r2SCAN run on MgLa2Ni4Ge3 in P-4m2, Ni_La^{0} defect, 30-atom host supercell finished: density of states within about 0.4 eV of the Fermi level = 0.666 states/eV per atom
r2SCAN+rVV10 run on SrRu2GeAs in I4mm, Cu_Ru defect, 1 in every 10 substituted finished: density of states within about 0.4 eV of the Fermi level = 0.395 states/eV per atom
r2SCAN+D3(BJ)-ATM run on Zr3CuAl3Ge2 in P-62m, Ga_Ge defect, 1 in every 6 substituted finished: density of states within about 0.4 eV of the Fermi level = 0.336 states/eV per atom
OFR2 run on TiNbWAl5 in P4/mmm, Re_W defect, 1 in every 4 substituted finished: density of states within about 0.4 eV of the Fermi level = 0.595 states/eV per atom
OFR2 run on sudovikovite (PtSe2), Lu_Pt defect, 1 in every 9 substituted finished: density of states within about 0.4 eV of the Fermi level = 0.235 states/eV per atom
r2SCAN+rVV10 run on CaNbO3 in R3c, Fe_Ca defect, 1 in every 6 substituted finished: density of states within about 0.4 eV of the Fermi level = 0.307 states/eV per atom, spin polarisation near the Fermi level = -34.05 %, largest spin moment on one atom = 3.328 μB
HSE06 run on Ca2Pd3Sb2 in C2/m, V_Pd^{0} defect (6-fold site), 28-atom host supercell finished: density of states within about 0.4 eV of the Fermi level = 0.333 states/eV per atom
PBEsol run on Lu2NiGa in P4/mmm finished: density of states within about 0.4 eV of the Fermi level = 0.542 states/eV per atom
HSE06 run on Co2NiCuAl4 in Pmm2, Pd substituting for Co (site 2 of 2), 1 in 8 finished: density of states within about 0.4 eV of the Fermi level = 0.227 states/eV per atom
rev-vdW-DF2 run on TaSiC2 in R3m, V_Ta^{0} defect, 28-atom host supercell (remark: doubtful: the average over energy may be far from the value at the Fermi level itself, and can even change the other way) finished: density of states within about 0.4 eV of the Fermi level = 0.253 states/eV per atom
HSE12s run on SrCaAuSi3 in Fmmm, Sb substituting for Si (site 1 of 2), 1 in 12 finished: density of states within about 0.4 eV of the Fermi level = 0.199 states/eV per atom
HSE06 run on TiAlTa2C4 in P2/m, V_Ta^{0} defect (site 2 of 2), 32-atom host supercell finished: density of states within about 0.4 eV of the Fermi level = 0.165 states/eV per atom